Calculated properties

1. Y3Pt3Sn (space group Cmcm): GGA-PBEsol ρ_calc 10.59 g/cm3, average nearest-neighbor distance 2.791 angstrom, a-axis lattice constant 4.118 angstrom, b-axis length 10.19 angstrom, unit-cell parameter c 14.51 angstrom, mean distance between the Pt site and its first-shell neighbors 2.704 angstrom
2. Mo2Zn2C (space group P63/mmc): PET-OMAD-S (machine-learned potential) elastic modulus C11 167.4 GPa, elastic modulus C12 69.65 GPa, elastic modulus C13 99.44 GPa, elastic modulus C33 257.0 GPa, elastic modulus C44 -2111 GPa
3. Rh3VAs4 (space group Pm): r²SCAN DOS spin polarization near E_F -43.00 %, VRH shear modulus G 67.72 GPa, Young's modulus (Voigt–Reuss–Hill average) 176.8 GPa, maximum atom-resolved spin moment 1.417 μ_B, Poisson's ratio (Voigt–Reuss–Hill average) 0.305, speed of sound (longitudinal, polycrystalline) 5.264 km/s
4. CoAu3Ta4 (space group P-3m1): GGA-PBEsol computed electronic band gap 0.00 eV
5. CoNi2Rh3Al6 (space group Pm): r²SCAN density of states within about 0.4 eV of the Fermi energy 0.359 states/eV per atom, DOS spin polarization near E_F 9.97 %, maximum atom-resolved spin moment 1.067 μ_B
6. MgZrPd (space group P-62m): SevenNet-l3i5 (machine-learned potential) VRH shear modulus G 11.58 GPa, Young's modulus (Voigt–Reuss–Hill average) 33.48 GPa, elastic modulus C11 111.9 GPa, elastic modulus C12 93.00 GPa, elastic modulus C13 103.1 GPa, elastic modulus C33 108.8 GPa
7. In2Al5As4P3 (space group R3m), at 0.5 GPa: PET-OMat-S (machine-learned potential) volume per atom 23.7 Å3/atom
8. TiPt2SSe5 (space group P3m1), +3% biaxial strain in the (0001) plane: r²SCAN+D3(BJ) volume per atom 21.5 Å3/atom
9. In5SbAlP7 (space group R3m): GGA-PBEsol formation energy -0.11 eV/atom
10. Ge3S5Te (space group P3m1): r²SCAN+rVV10 ρ_calc 4.461 g/cm3, average nearest-neighbor distance 2.472 angstrom, a-axis lattice constant 3.431 angstrom, unit-cell parameter c 18.46 angstrom, mean distance between the Ge site and its first-shell neighbors 2.408 angstrom
11. Sr2CuNi3P4 (space group P-4m2): GGA-PBEsol density of states within about 0.2 eV of the Fermi energy 0.448 states/eV per atom
12. rock-salt AgCl (space group Fm-3m): r²SCAN Poisson's ratio (Voigt–Reuss–Hill average) 0.424, speed of sound (longitudinal, polycrystalline) 3.321 km/s, transverse elastic wave velocity in the polycrystal 1.205 km/s, elastic Debye temperature θ_D 147.0 K; vs observed: Poisson's ratio 0.41 (cerargyrite), longitudinal speed of sound 3.114 km/s (rock salt, 295 K, Hill average of single-crystal elastic constants, ultrasonic pulse), transverse speed of sound 1.194 km/s (rock salt, 295 K, Hill average of single-crystal elastic constants, ultrasonic pulse), Debye temperature 183 K (298 K, calorimetric, fitted to room-temperature data)
13. VCo2Ga (space group P4/mmm), P4/mmm order with 33% unlike pairs: PET-OMat-S (machine-learned potential) E − E(Fm-3m ordering) 73.62 meV/atom
14. CrNi5P (space group P4/mmm): r²SCAN net spin moment 0.45 μB per atom
15. C8H4N2S2 (space group P2_1/c), at 3 GPa: r²SCAN+D4 computed min. direct gap 2.917 eV
16. PtZrTiSe6 (space group Cm), on the lattice of HfZrTiSe6: PBEsol+DMFT max. long-lived d moment (PM state) 0.066 μ_B, largest instantaneous d-shell magnetic moment 1.443 μ_B
17. ilmenite-type ZnSnO3 (space group R-3), -1% uniaxial strain along [0001]: rigid-ion Morse (force field) total energy per atom referenced to zero strain 0.711 meV/atom, σ_uniaxial (tensile > 0) -2.034 GPa
18. Cu2SiSe3 (space group Cm), Imm2 order: LC-ωPBE (remark: doubtful: it includes the strain energy of another functional's geometry) E − E(Cc ordering) 14.35 meV/atom
19. CaIn2I4 (space group C2/m): PET-MAD-S 1.6 (machine-learned potential) volume per atom 41.8 Å3/atom
20. TaWMo2Se8 (space group P-6m2): GFN1-xTB (tight binding) (remark: doubtful: it relaxed to a cell whose proportions differ from the given one's by over 8%; without LO-TO splitting) highest optical phonon frequency at Γ 300 cm^-1
21. KTiF2Cl2 (space group P4/mmm): r²SCAN formation energy -2.81 eV/atom
22. CdSnCl6 (space group R-3): r²SCAN formation energy -1.16 eV/atom
23. Cu3GeS4 (space group Pmn2_1): MACE-MPA-0 (machine-learned potential) formation energy -0.34 eV/atom
24. UWN4 (space group P4/mmm), +0.5% biaxial strain in the (001) plane: SevenNet-l3i5 (machine-learned potential) (remark: without LO-TO splitting) highest optical phonon frequency at Γ 644 cm^-1
25. Zn3SnO (space group Pm-3m): SevenNet-0 (machine-learned potential) (remark: doubtful: the cell is unstable against strain in DFT) speed of sound (longitudinal, polycrystalline) 3.293 km/s, transverse elastic wave velocity in the polycrystal 1.364 km/s, elastic Debye temperature θ_D 181.8 K
26. Y3MnO (space group P4/mbm): HSE density of states within about 0.2 eV of the Fermi energy 0.454 states/eV per atom, DOS spin polarization near E_F -33.81 %, maximum atom-resolved spin moment 4.704 μ_B
27. Pb6S2SeTe3 (space group C2/m): LAK volume per atom 33.4 Å3/atom
28. Cr3Si-type V3Pt, -3% uniaxial strain along [111]: MACE-MPA-0 (machine-learned potential) total energy per atom referenced to zero strain 8.623 meV/atom, σ_uniaxial (tensile > 0) -6.561 GPa
29. LaFe2Si (space group P63/mmc): HSE (remark: doubtful: the cell isn't fully relaxed) bulk modulus B_0 75 GPa
30. CoCu6 (space group R-3): EAM (force field) bulk modulus B_0 133 GPa
31. NiAs-type niobium monosulfide: PET-OMAD-S (machine-learned potential) elastic modulus C44 189.9 GPa, Poisson's ratio (Voigt–Reuss–Hill average) 0.260, speed of sound (longitudinal, polycrystalline) 6.768 km/s, transverse elastic wave velocity in the polycrystal 3.857 km/s, elastic Debye temperature θ_D 516.0 K
32. Ba2TlPCl2 (space group P-6m2), -2.25% uniaxial strain along [1-100]: DFT-LDA (remark: without LO-TO splitting) highest optical phonon frequency at Γ 255 cm^-1